{"compound": "NpPt intermetallic", "space_group": "Cmcm, no. 63", "system": "under biaxial strain of +3% in the (001) plane, other dimensions fixed", "method": "HSE06 hybrid DFT", "remark": "doubtful: the cell isn't fully relaxed", "calculated energy band gap [eV]": 0.00}
{"compound": "Ba2ZnSeO6", "space_group": "R-3m, no. 166", "system": "in the Ba2ZnTeO6 lattice", "method": "DFT (PBEsol)", "calculated energy band gap [eV]": 0.68}
{"compound": "LaPtAl2 intermetallic", "space_group": "Cmcm, no. 63", "method": "r2SCAN meta-GGA", "calculated energy band gap [eV]": 0.00}
{"compound": "bismuth ruthenium iron oxide Bi2RuFeO6", "space_group": "P4/mmm, no. 123", "method": "MS2", "calculated energy band gap [eV]": 0.00}
{"compound": "C14H4S12", "space_group": "P-1, no. 2", "system": "under biaxial strain of +2.4% in the (010) plane, other dimensions fixed", "method": "N12-SX", "calculated energy band gap [eV]": 2.15}
{"compound": "GeS2 (germanium(IV) sulfide)", "space_group": "P4_2/nmc, no. 137", "system": "uniaxially strained by +3% along [001], zero transverse strain", "method": "rVV10", "calculated energy band gap [eV]": 0.76, "lab value": "unstrained GeS2 (phase not stated): band gap = 3.4 eV"}
{"compound": "magnesium nickel oxide MgNi2O3", "space_group": "Cmmm, no. 65", "method": "r2SCAN meta-GGA", "calculated energy band gap [eV]": 0.00}
{"compound": "barium strontium gallium oxide BaSrGa4O8", "space_group": "P1, no. 1", "system": "in the BaSrAl4O8 lattice", "method": "r2SCAN meta-GGA", "calculated energy band gap [eV]": 3.84}
{"compound": "Sc3In3SnSe8", "space_group": "R-3m", "system": "at 4 GPa", "method": "HSE06 hybrid DFT", "calculated energy band gap [eV]": 0.00}
{"compound": "platinum zinc germanide Pt2ZnGe2", "space_group": "P-3m1, no. 164", "system": "6 GPa", "method": "HSE03", "calculated energy band gap [eV]": 0.00}
{"compound": "MgYCu2 intermetallic", "space_group": "P6_3/mmc, no. 194", "system": "20 GPa", "method": "MGGAC", "calculated energy band gap [eV]": 0.00}
{"compound": "Co4Ru5 intermetallic", "space_group": "I4/mmm, no. 139", "system": "under uniaxial strain of +1% in the [110] direction", "method": "DFT (PBEsol)", "calculated energy band gap [eV]": 0.00}
{"compound": "Zr2GeC MAX phase", "system": "under biaxial strain of +2.25% in the (0001) plane, other dimensions fixed", "method": "MS2", "calculated energy band gap [eV]": 0.00}
{"compound": "ZrTe (zirconium monotelluride)", "space_group": "P-6m2, no. 187", "system": "under uniaxial strain of -3% in the [1-100] direction", "method": "v2-sregTM", "calculated energy band gap [eV]": 0.00}
{"compound": "perovskite potassium nickel trifluoride", "space_group": "Pm-3m, no. 221", "system": "biaxially strained by +0.75% in the (001) plane", "method": "r2SCAN meta-GGA", "calculated energy band gap [eV]": 3.17, "lab value": "unstrained KNiF3 (cubic perovskite, Pm-3m): band gap = 6.2 eV (approximate value)"}
{"compound": "calcium molybdenum tungsten oxide Ca6MoWO12", "space_group": "R-3, no. 148", "system": "uniaxially strained by +3% along [11-20], zero transverse strain", "method": "DFT (PBEsol)", "calculated energy band gap [eV]": 2.74}
{"compound": "1T-chromium disulfide", "method": "HSE06 hybrid DFT", "calculated energy band gap [eV]": 0.00}
{"compound": "thiourea (CH4N2S) phase VI", "system": "4 GPa", "method": "DD-r2SCANH", "calculated energy band gap [eV]": 5.18}
{"compound": "Ti3Fe2Co", "space_group": "Cm", "method": "DFT (PBEsol)", "calculated energy band gap [eV]": 0.00}
{"compound": "In3GaTeSe2S", "space_group": "P2/m, no. 10", "system": "+2.25% shear deformation between [100] and [010]", "method": "rev-vdW-DF2", "calculated energy band gap [eV]": 0.17}
{"compound": "Si2HCl5", "space_group": "P21/c", "system": "+3.6% uniaxial strain along [001], other dimensions held", "method": "PBE0", "calculated energy band gap [eV]": 6.89}
{"compound": "dysprosium manganese antimonide DyMnSb2", "space_group": "P4/nmm, no. 129", "method": "DFT (PBEsol)", "calculated energy band gap [eV]": 0.00}
{"compound": "Ba3Ag2Sb4", "space_group": "C2/m", "method": "HISS", "calculated energy band gap [eV]": 0.00}
{"compound": "strontium indium oxide Sr3In2O6", "space_group": "I4/mmm, no. 139", "method": "HSE06 hybrid DFT", "calculated energy band gap [eV]": 2.22}
{"compound": "BaSr4Ca4", "space_group": "I4/mmm", "method": "HSE12s", "calculated energy band gap [eV]": 0.00}
{"compound": "chromium vanadium selenide Cr4VSe8", "space_group": "P-3m1, no. 164", "method": "mBEEF", "calculated energy band gap [eV]": 0.00}
{"compound": "AgCu2Al4", "space_group": "R-3m", "system": "on the lattice of AgCu2Sn4", "method": "HSE06 hybrid DFT", "calculated energy band gap [eV]": 0.00}
{"compound": "NiPbF6", "space_group": "R-3", "method": "revPBE0", "calculated energy band gap [eV]": 3.69}
{"compound": "In3Al2P3As2", "space_group": "Cm, no. 8", "method": "WC", "calculated energy band gap [eV]": 0.87}
{"compound": "lithium copper selenide LiCuSe", "space_group": "P6_3/mmc, no. 194", "method": "PBE0-1/3", "calculated energy band gap [eV]": 2.81}
{"compound": "calcium palladium gallium germanide Ca3PdGa3Ge2", "space_group": "P-62m, no. 189", "system": "biaxially strained by +1% in the (0001) plane", "method": "v2-sregTM", "calculated energy band gap [eV]": 0.00}
{"compound": "AgInSeTe", "space_group": "R3m, no. 160", "system": "under biaxial strain of +2.4% in the (0001) plane, other dimensions fixed", "method": "DFT (PBEsol)", "calculated energy band gap [eV]": 0.00}